Simulation summary

Crystal & Symmetry & Method & Remark & Result & observed \\
\hline
Fe3Ni12Ge & P4/mmm & r²SCAN & - & states at the Fermi level per eV per atom of its element (Fe 3d) 0.20; states at the Fermi level per eV per atom of its element (Ni 3d) 0.63; states at the Fermi level per eV per atom of its element (Ge 4s) 0.036; states at the Fermi level per eV per atom of its element (Ge 4p) 0.22 & - \\
barium platinum copper antimonide Ba₂Pt₄CuSb₃ & P-4m2 & r²SCAN & - & nearest neighbours (Pt–Cu) 2.64 Å; nearest neighbours (Pt–Sb) 2.64 Å; nearest neighbours (Ba–Cu) 3.47 Å & - \\
NaBaBS₃ & C2/m & r²SCAN & - & electron mass (at 4° from c) 0.90 m_e; electron mass (along b) 1.1 m_e; electron mass (at 4° from the normal to the bc plane) 2.9 m_e & - \\
Li4Tb3DyTe8 & R-3m & r²SCAN+rVV10 & - & electron density of states mass 0.99 m_e; effective density of conduction states at 300 K 2.5e+19 per cm³; distance to the next conduction band 0.00 eV; hole mass 0.56 m_e; hole density of states mass 1.5 m_e; effective density of valence states at 300 K 4.6e+19 per cm³ & - \\
Ba₃Rh₂Sn₃ intermetallic & Cmcm & r²SCAN & - & calculated band gap with spin-orbit coupling 0.00 eV & - \\
ScAsSe & Pnma & r²SCAN & - & mean Bader charge (Sc) 1.71 e; mean Bader charge (As) -0.57 e; mean Bader charge (Se) -1.14 e & - \\
NiPt₃ intermetallic & Imm2 & r²SCAN & - & absorption of a small sphere in water (400 to 700 nm) 14 μm²/μm³; absorption of a small sphere in water (700 to 1350 nm) 2.8 μm²/μm³ & - \\
magnesium cobalt oxide Mg₄CoO₅ & P-1 & r²SCAN+U & - & nearest neighbours (Mg–O) 2.08 Å; nearest neighbours (Co–O) 2.13 Å & - \\
Y₃Mg₂Ni₂ intermetallic & Cmmm & r²SCAN & - & calculated band gap 0.00 eV & - \\
Ca₃Ni₆Cu₂Al intermetallic & R-3m & r²SCAN & - & interband ε2 (0.5 eV) 66; interband ε2 (0.75 eV) 58; interband ε2 (1 eV) 38; interband ε2 (1.25 eV) 35; interband ε2 (1.5 eV) 31; interband ε2 (2 eV) 17 & - \\
SrGeS2 & C2/m & r²SCAN+rVV10 & - & volume 28.4 Å³/atom & - \\
bismuth tantalum oxide Bi₃TaO₇ & P-1 & r²SCAN shifted to the HSE06 gap & - & refractive index at long wavelengths 2.34; electronic permittivity 5.47; refractive index at 589 nm 2.43; birefringence at long wavelengths 0.025; birefringence at 589 nm 0.034; Abbe number 19 & - \\
barium palladium thorium oxide Ba₂PdThO₆ & Fm-3m & HSE & - & calculated least direct gap 3.55 eV; calculated band gap with spin-orbit coupling 3.47 eV; calculated least direct gap with spin-orbit coupling 3.47 eV & - \\
Zr₃RhGa₃ intermetallic & Cmcm & r²SCAN & - & mean Bader basin volume (Zr) 16.0 Å³; mean Bader basin volume (Rh) 21.6 Å³; mean Bader basin volume (Ga) 19.1 Å³ & - \\
PtAl₃ intermetallic & Cmcm & r²SCAN & - & calculated band gap with spin-orbit coupling 0.00 eV & - \\
Cs2MnF6 & Fm-3m & r²SCAN + spin-orbit coupling & - & orbital moments (spins along a, Mn) -0.017 μB & - \\
SrPd2SnP & P4/nmm & r²SCAN & - & nearest neighbours (Pd–P) 2.39 Å; nearest neighbours (Pd–Sn) 2.75 Å; nearest neighbours (Sr–Pd) 3.25 Å & - \\
KNpGeO₅ & C2/c & r²SCAN+U & - & formation energy -2.55 eV/atom & - \\
magnesium oxide & Fm-3m & GW (G0W0 from r²SCAN) & - & calculated least direct gap 8.12 eV; quasiparticle weight at valence top 0.81; quasiparticle weight at conduction bottom 0.86 & band gap 7.7 eV (direct, optical) \\
Sr₃Ca intermetallic & P4/mmm & r²SCAN & - & field gradient Vzz (Ca) 0.22 ×10²¹ V/m²; field gradient's asymmetry (Ca) 0.00; quadrupole coupling size (Ca) 0.221 MHz; highest NQR line (Ca) 0.047 MHz & - \\
BaInAsO & Pmc2₁ & r²SCAN+rVV10 & elastically unstable & elastic constant (C44) 16.9 GPa; elastic constant (C55) 8.4 GPa; elastic constant (C66) -9.3 GPa & - \\
SrNbO2N & Ima2 & r²SCAN & - & density 5.71 g/cm³ & - \\
Fe₆CoNi intermetallic & R-3m & r²SCAN & - & wavelength (dip in reflectance) 410 nm; reflectance (dip in reflectance) 48 % & - \\
TiPt₆Zn₅ intermetallic & C2/m & r²SCAN & - & plasma frequency 4.23 eV; rms Fermi velocity 6.32 ×10⁵ m/s; resistivity times mean free path 18.8 ×10⁻¹⁶ Ω m²; lowest plasma frequency 3.41 eV; highest plasma frequency 5.45 eV; resistivity times mean free path along best axis 12.8 ×10⁻¹⁶ Ω m² & - \\